At the LDA level, the (100) surface of CaPtSiGe$_{2}$ in I4mm, No. 107 (17.4 Å film) shows a work function φ of 4.1 eV.
According to r²SCAN, TiNi$_{2}$Pd in P4/mmm, No. 123 has a volume of 13 A^3/atom.
At the PBEsol+D3(BJ) level, a neutral missing As atom (site 5 of 5) in Ga$_{4}$Al$_{2}$PAs$_{5}$ in Pm, No. 6 (24-atom cell, from the pure elements) (remark: doubtful: it includes the strain energy of another functional's geometry) shows a formation energy E$_{f}$ of 3.8 eV.
According to LDA, Cs$_{4}$Cu$_{2}$SbBi in Amm2, No. 38 (remark: doubtful: it includes the strain energy of another functional's geometry) has a formation energy of -0.3 eV atom⁻¹.
According to optB88-vdW, the neutral O interstitial in NbSn$_{5}$ in Pmma, No. 51 (24-atom cell) has a density of states within about 0.4 eV of the Fermi energy of 0.471 states/eV per atom.
According to r2SCAN+rVV10, a neutral missing Si atom (site 4 of 4) in ordered Ge$_{0.3}$Si$_{0.7}$ in I$\bar{4}$m2, No. 119 (50-atom cell, Si-rich) has a formation energy E$_{f}$ of 3.1 eV.
At the BEEF-vdW level, Ti$_{8}$PbSi$_{3}$N$_{4}$ in R$\bar{3}$m, No. 166 (remark: doubtful: it includes the strain energy of another functional's geometry) shows an enthalpy of mixing ΔH$_{mix}$ from the R$\bar{3}$m end members Ti$_{2}$PbN and Ti$_{2}$SiN of 39.35 meV per atom.
At the r²SCAN level, B substituting for C in TaMo3C2N2 in P-6m2 (1 in 8) shows an energy of substitution of 0.4 eV.
At the rev-vdW-DF2 level, a Sb substitutional on Se (site 3 of 3) in TaW$_{3}$S$_{5}$Se$_{3}$ in P1, No. 1 (1 in 6) shows a density of states within about 0.4 eV of the Fermi energy of 0.415 states/eV per atom.
According to PET-OMat-S (machine-learned potential), a Ni substitutional on Zn in Ti$_{2}$CoZn in P4/mmm, No. 123 (1 in 8) has an energy of substitution of -0.2 eV.
According to r²SCAN, neutral Mg on the La site in MgLa$_{2}$YO in P4/mmm, No. 123 (30-atom cell) has a density of states within about 0.4 eV of the Fermi energy of 0.790 states/eV per atom.
At the LDA level, the (100) surface of Sr2Sc2Bi2S in I4/mmm (9.7 Å film) shows a density of states within about 0.2 eV of the Fermi energy of 1.017 states/eV per atom.
At the HSE06 level, the (001) surface of NbRh in Pmma (9.6 Å film) shows a work function φ of 4.4 eV.
According to HISS, the (010) surface of NaBH$_{3}$ in P$\bar{1}$, No. 2 (12.7 Å film) has a calculated band gap of 5.3 eV.
At the HSE06 level, the (010) surface of Cs$_{2}$CaClI$_{3}$ in Immm, No. 71 (6.0 Å film) shows a calculated band gap of 5.0 eV.
According to r²SCAN, a (100) surface slab of KMnF$_{3}$ (about 9 Å thick, with H for the outermost F) has an ionization energy of 4.3 eV.
At the PET-OMAD-S (machine-learned potential) level, BaInSb in Pnma, No. 62 shows a formation energy of -0.7 eV atom⁻¹.
At the r²SCAN level, a neutral H interstitial in Y2GaSi2 in P4/mbm (30-atom cell) shows a density of states within about 0.4 eV of the Fermi energy of 0.341 states/eV per atom.
At the r2SCAN+D3(BJ)-ATM level, a Pt substitutional on Lu in LuVO$_{4}$ in C2/c, No. 15 (1 in 4) shows a net magnetic moment of the simulation cell (spin only) of 1 Bohr magnetons and a largest atomic spin magnetic moment of 0.504 Bohr magnetons.
According to HSE06, the (11$\bar{2}$0) surface of InSnBr$_{3}$ in R3c, No. 161 (15.9 Å film) has an ionization energy of 5.9 eV.
According to OFR2, Ba$_{3}$SrTaNbO$_{9}$ in P3m1, No. 156 has a volume of 15 A^3/atom.
According to BEEF-vdW, Ti3Pt2PdZn2Al in Amm2 has a density of states within about 0.4 eV of the Fermi energy of 0.701 states/eV per atom.
At the PBEsol level, the (10$\bar{1}$1) surface of U$_{2}$PN$_{2}$ in P$\bar{3}$m1, No. 164 (8.7 Å film) shows a spin polarization around the Fermi energy of 65.97 %.
According to r²SCAN, an In substitutional on Al in Ti$_{3}$ZnAl in C2/c, No. 15 (1 in 6) has an energy of substitution of 0.3 eV.
According to PBEsol, the neutral Ge self-interstitial in HfNiGe$_{2}$ in P4/nmm, No. 129 (32-atom cell, from the pure elements) has a formation energy E$_{f}$ of 3.0 eV.
According to r²SCAN, a neutral Co interstitial in Y2CoNiB2N2 in P-4m2 (32-atom cell) (remark: doubtful) has a density of states within about 0.4 eV of the Fermi energy of 0.308 states/eV per atom, a spin polarization around the Fermi energy of -0.20 %, a net magnetic moment of the simulation cell (spin only) of 2.506 Bohr magnetons and a largest atomic spin magnetic moment of 1.298 Bohr magnetons.
According to PBEsol+DMFT, the (110) surface of MnCo$_{3}$Ga$_{4}$ in P4/mmm, No. 123 (3.9 Å film) has a maximum long-time d-shell magnetic moment in the paramagnetic phase of 3.615 Bohr magnetons and a max. instantaneous d moment of 3.750 Bohr magnetons.
According to HSE06, PtCoMn$_{4}$ in P2$_{1}$/m, No. 11 has a density of states within about 0.4 eV of the Fermi energy of 0.323 states/eV per atom, a spin polarization around the Fermi energy of -21.08 % and a largest atomic spin magnetic moment of 4.247 Bohr magnetons.
According to r²SCAN, a 2D slab of ZrMoSe$_{4}$ in Cm, No. 8 (2 layers) (remark: doubtful) has an electron affinity (EA) of 5.7 eV.
At the PBEsol level, the (110) surface of Pt$_{4}$Cu in I4/m, No. 87 (12.9 Å film) shows a work function φ of 5.4 eV.
According to r2SCAN+D3(BJ)-ATM, Au$_{5}$Zn$_{2}$ in C2/c, No. 15 (remark: doubtful: it includes the strain energy of another functional's geometry) has a formation energy of -0.1 eV atom⁻¹.
At the HISS level, the (110) surface of ordered Cd$_{0.5}$Hg$_{0.5}$S in I$\bar{4}$2d, No. 122 (4.1 Å film) shows an electron affinity (EA) of 3.7 eV.